The (001) surface of Gd2ZnO4 (C2/m) (ending in O over Gd, from the bulk band edges) was studied in HSE06 hybrid DFT, where its E_vac − E_CBM equals 2.26 eV.

Within PBE0, N on O's site next to interstitial H in HfSiO4 (I41/amd) (remark: N_O–H_i(-2) is lower with its parts further apart) is found to have an E(0/2−) - E_VBM of 6.43 eV.

Within r2SCAN+rVV10, a configurationally random alloy of AgInTe₁.₅Se₀.₅ (No. 122) is found to have a volume per atom of 31.9 Å³/atom.

Within r2SCAN meta-GGA, Ba₂YAg₅S₆ (No. 12) is found to have a calculated Eg (direct) of 1.85 eV.

F on Se's site in K2GeSe3 (P-1) (site 2i at 0.37 0.81 0.92, in the growth that favours it most) was studied in r2SCAN+rVV10 with HSE06 band edges, where its formation energy in the +1 charge state with the Fermi level at the valence band maximum equals -0.38 eV and its formation energy in the -1 charge state with the Fermi level at the valence band maximum equals 3.10 eV.

Within r2SCAN meta-GGA, ordered AlAs₀.₅P₀.₅(110) surface (No. 122) (terminated by Al₂AsP over Al₂AsP, from the bulk band edges) is found to have an E_vac − E_CBM of 3.93 eV.

Within r2SCAN with HSE06 band edges, a Hᵢ center in baddeleyite-type tantalum oxynitride (in the growth that favours it most) is found to have a formation energy in the +1 charge state with the Fermi level at the valence band maximum of -0.64 eV and a formation energy in the -1 charge state with the Fermi level at the valence band maximum of 4.96 eV.

Within r2SCAN+rVV10, C₃H₅LiO₄ (No. 14) is found to have an exfoliation energy per unit area of 27.2 meV/Å^2, an energy cost per atom of exfoliating a layer of 52 meV/atom, an exfoliation energy E_exf with the layer frozen at its bulk geometry of 66.0 meV/Å^2 and a monolayer IP of 6.51 eV.

Within r2SCAN meta-GGA, L12 Ni₃Pt(110) surface (No. 221) (terminated by half a layer of Ni over NiPt) is found to have a surface energy per unit area of 2.26 J/m².

Within r2SCAN with HSE06 band edges, a Mg_Ga center in ordered Ga₀.₂₅Al₀.₇₅N (No. 31) (remark: further charges may be stable) is found to have a zero-phonon energy for electron capture at a centre of charge 0 of 4.05 eV, a relaxation energy for electron capture in charge state 0 of 0.62 eV, an average phonon energy ⟨ħω⟩ for electron trapping at a defect of charge 0 of 74 meV, a HR factor S, lower limit (e⁻ capture, charge state 0) of 8.3, a classical barrier height Eb for radiationless electron capture at defect charge 0 of 4.78 eV and a peak photon energy emitted if electron capture by the 0 charge state is radiative of 3.43 eV.

Within r2SCAN meta-GGA, Mg₁₀Ir₁₉B₁₆(211) surface (No. 217) (terminated by 2 B over Mg₆Ir₂) is found to have an E_vac − EF of 4.15 eV.

Within r2SCAN+U+rVV10, FeCrO₂Cl₂ (No. 25) is found to have a monolayer thickness between outermost atomic centers of 5.14 angstrom, a strain ε of the layer when freed from the bulk of 0.0 %, an interlayer d-spacing of the bulk of 7.77 angstrom and a min. interlayer contact length of 3.64 angstrom.